With RPBE on rescaled r2SCAN geometries, we obtain for a substrate-free layer, 0.93 nm thick, parallel to the (111) plane of cubic NiSi₂ (nickel silicide) (space group Fm-3m) (9 atomic layers, both faces Si-terminated and cut 0.78 Å above the next Ni layer, 300 K, current along [1-21]) (remark: not checked against measurements) a ballistic conductance per unit width at E − EF = -0.2 eV of 5.50 G₀/nm, a ballistic conductance per unit width at E − EF = -0.1 eV of 5.63 G₀/nm, a ballistic conductance per unit width at E − EF = +0.1 eV of 9.80 G₀/nm and a ballistic conductance per unit width at E − EF = +0.2 eV of 9.70 G₀/nm.
Calculations on a substrate-free layer, 3.1 nm thick, parallel to the (100) plane of cubic CoSi₂ (cobalt silicide) (space group Fm-3m) (23 atomic layers, both faces Si-terminated, 300 K, current along [011]) with DFT-r2SCAN (remark: not checked against measurements) yield a G_ball/W of 31.4 G₀/nm, a Sharvin conductance per unit area of 0.784 ×10¹⁵ S/m², a Sharvin conductance per unit area relative to the bulk value of 0.982 and a bulk-normalized conductivity (CRTA, same τ as bulk) of 0.878.
With PBEsol on rescaled r2SCAN geometries, we obtain for a substrate-free layer, 3.98 nm thick, parallel to the (0001) plane of hexagonal MoP (molybdenum phosphide) (space group P-6m2) (25 atomic layers, both faces Mo-terminated, 300 K, current along [11-20]) (remark: not checked against measurements) a ballistic conductance per unit width at E − EF = -0.2 eV of 30.3 G₀/nm, a ballistic conductance per unit width at E − EF = -0.1 eV of 31.4 G₀/nm, a ballistic conductance per unit width at E − EF = +0.1 eV of 29.6 G₀/nm and a ballistic conductance per unit width at E − EF = +0.2 eV of 28.6 G₀/nm.
With DFT-PBEsol, we obtain for a substrate-free layer, 0.74 nm thick, parallel to the (11-20) plane of hexagonal Co (space group P6₃/mmc) (6 atomic layers, 300 K, current along [1-100]) (remark: not checked against measurements) a G_ball/W of 7.77 G₀/nm, a Sharvin conductance per unit area of 0.818 ×10¹⁵ S/m², a Sharvin conductance per unit area relative to the bulk value of 0.752, a bulk-normalized conductivity (CRTA, same τ as bulk) of 0.847 and a percentage of ballistic conductance carried by majority-spin electrons of 58 %.
Calculations on a substrate-free layer, 1.81 nm thick, parallel to the (110) plane of tetragonal MoSi₂ (molybdenum silicide) (space group I4/mmm) (8 atomic layers, with 5.6 O atoms/nm² adsorbed in an ordered layer on the top face, 300 K, current along [1-10]) with DFT-r2SCAN (remark: not checked against measurements) yield a ballistic conductance per unit width at E − EF = -0.2 eV of 4.52 G₀/nm, a ballistic conductance per unit width at E − EF = -0.1 eV of 4.21 G₀/nm, a ballistic conductance per unit width at E − EF = +0.1 eV of 6.64 G₀/nm and a ballistic conductance per unit width at E − EF = +0.2 eV of 6.72 G₀/nm.
With PBEsol + non-self-consistent spin-orbit coupling on rescaled r2SCAN geometries, we obtain for a substrate-free layer, 0.4 nm thick, parallel to the (001) plane of tetragonal Mo₂N (molybdenum nitride) (space group I4₁/amd) (6 atomic layers, 300 K, current along the less conductive in-plane <100> axis) (remark: not checked against measurements) a G_ball/W of 1.95 G₀/nm, a Sharvin conductance per unit area of 0.385 ×10¹⁵ S/m², a Sharvin conductance per unit area relative to the bulk value of 0.409 and a bulk-normalized conductivity (CRTA, same τ as bulk) of 0.242.
Calculations on a free-standing 0.67 nm thick (110) film of Mo (space group Im-3m) (3 atomic layers, with 7.1 N atoms/nm² adsorbed in an ordered layer on the top face, 300 K, current along [001]) with RPBE on rescaled r2SCAN geometries (remark: not checked against measurements) yield a ballistic conductance per unit width at E − EF = -0.2 eV of 8.82 G₀/nm, a ballistic conductance per unit width at E − EF = -0.1 eV of 8.41 G₀/nm, a ballistic conductance per unit width at E − EF = +0.1 eV of 7.73 G₀/nm and a ballistic conductance per unit width at E − EF = +0.2 eV of 7.80 G₀/nm.
With RPBE on rescaled r2SCAN geometries, we obtain for a substrate-free layer, 0.63 nm thick, parallel to the (001) plane of orthorhombic IrSi (iridium silicide) (space group Pnma) (8 atomic layers, both faces Si-terminated and cut 0.89 Å above the next Ir layer, 300 K, current along [100]) (remark: not checked against measurements) a G_ball/W of 1.77 G₀/nm, a Sharvin conductance per unit area of 0.216 ×10¹⁵ S/m², a Sharvin conductance per unit area relative to the bulk value of 1.09 and a bulk-normalized conductivity (CRTA, same τ as bulk) of 1.50.
Calculations on a substrate-free layer, 0.72 nm thick, parallel to the (100) plane of cubic Cu (space group Fm-3m) (4 atomic layers, with 7.8 Cl atoms/nm² adsorbed in an ordered layer on the top face, 300 K, current along [011]) with RPBE on rescaled r2SCAN geometries (remark: not checked against measurements) yield a G_ball/W of 6.79 G₀/nm, a Sharvin conductance per unit area of 0.716 ×10¹⁵ S/m², a Sharvin conductance per unit area relative to the bulk value of 0.640, a bulk-normalized conductivity (CRTA, same τ as bulk) of 0.445 and a ballistic conductance relative to the clean film along the same crystal direction of 0.635.
Calculations on a substrate-free layer, 0.67 nm thick, parallel to the (111) plane of cubic Ta (space group Im-3m) (7 atomic layers, 300 K, current along [10-1]) with PBEsol + non-self-consistent spin-orbit coupling on rescaled r2SCAN geometries (remark: not checked against measurements; functionals differ widely on its moments) yield a ballistic conductance per unit width at E − EF = -0.2 eV of 6.40 G₀/nm, a ballistic conductance per unit width at E − EF = -0.1 eV of 6.49 G₀/nm, a ballistic conductance per unit width at E − EF = +0.1 eV of 5.03 G₀/nm and a ballistic conductance per unit width at E − EF = +0.2 eV of 4.52 G₀/nm.
Calculations on a substrate-free layer, 0.84 nm thick, parallel to the (001) plane of orthorhombic NiSi (nickel silicide) (space group Pnma) (12 atomic layers, both faces Si-terminated and cut 0.59 Å above the next Ni layer, with 5.9 Cl atoms/nm² adsorbed in an ordered layer on the top face, 300 K, current along [100]) with DFT-r2SCAN (remark: not checked against measurements) yield a G_ball/W of 4.40 G₀/nm, a Sharvin conductance per unit area of 0.408 ×10¹⁵ S/m², a Sharvin conductance per unit area relative to the bulk value of 0.630 and a bulk-normalized conductivity (CRTA, same τ as bulk) of 0.323.
With PBEsol + non-self-consistent spin-orbit coupling on rescaled r2SCAN geometries, we obtain for a substrate-free layer, 2.32 nm thick, parallel to the (110) plane of cubic intermetallic RuAl (space group Pm-3m) (11 atomic layers, 300 K, current along [001]) (remark: not checked against measurements; functionals differ widely on its moments) a ballistic conductance per unit width at E − EF = -0.2 eV of 34.5 G₀/nm, a ballistic conductance per unit width at E − EF = -0.1 eV of 35.0 G₀/nm, a ballistic conductance per unit width at E − EF = +0.1 eV of 33.0 G₀/nm and a ballistic conductance per unit width at E − EF = +0.2 eV of 30.6 G₀/nm.
With PBEsol on rescaled r2SCAN geometries, we obtain for a free-standing 2.99 nm thick (110) film of TiN (space group Fm-3m) (20 atomic layers, 300 K, current along [1-10]) (remark: not checked against measurements) a ballistic conductance per unit width at E − EF = -0.2 eV of 32.4 G₀/nm, a ballistic conductance per unit width at E − EF = -0.1 eV of 32.2 G₀/nm, a ballistic conductance per unit width at E − EF = +0.1 eV of 33.0 G₀/nm and a ballistic conductance per unit width at E − EF = +0.2 eV of 34.2 G₀/nm.
With RPBE on rescaled r2SCAN geometries, we obtain for a substrate-free layer, 0.87 nm thick, parallel to the (111) plane of orthorhombic TiSi₂ (titanium silicide) (space group Fddd) (with a the shortest axis and c the longest, 14 atomic layers, both faces Si-terminated and cut 0.28 Å above the next Si layer, 300 K, current along [10-1]) (remark: not checked against measurements; partly reconstructed from the ideal cut) a ballistic conductance per unit width at E − EF = -0.2 eV of 5.16 G₀/nm, a ballistic conductance per unit width at E − EF = -0.1 eV of 4.54 G₀/nm, a ballistic conductance per unit width at E − EF = +0.1 eV of 4.34 G₀/nm and a ballistic conductance per unit width at E − EF = +0.2 eV of 4.06 G₀/nm.
With RPBE on rescaled r2SCAN geometries, we obtain for a substrate-free layer, 1.07 nm thick, parallel to the (111) plane of cubic intermetallic NiAl (space group Pm-3m) (13 atomic layers, both faces Al-terminated, with 7.1 F atoms/nm² adsorbed in an ordered layer on the top face, 300 K, current along [1-21]) (remark: not checked against measurements) a ballistic conductance per unit width at E − EF = -0.2 eV of 10.5 G₀/nm, a ballistic conductance per unit width at E − EF = -0.1 eV of 9.28 G₀/nm, a ballistic conductance per unit width at E − EF = +0.1 eV of 10.1 G₀/nm and a ballistic conductance per unit width at E − EF = +0.2 eV of 9.73 G₀/nm.
Calculations on a substrate-free layer, 3.08 nm thick, parallel to the (100) plane of cubic Ir (space group Fm-3m) (16 atomic layers, 300 K, current along [001]) with PBEsol on rescaled r2SCAN geometries (remark: not checked against measurements) yield a G_ball/W of 68.3 G₀/nm, a Sharvin conductance per unit area of 1.73 ×10¹⁵ S/m², a Sharvin conductance per unit area relative to the bulk value of 0.839 and a bulk-normalized conductivity (CRTA, same τ as bulk) of 0.700.